Simulation summary

r²SCAN run on orthorhombic KCeCoS3 (Cmcm, #63) finished: magnetic moment = 0.00 μ_B/atom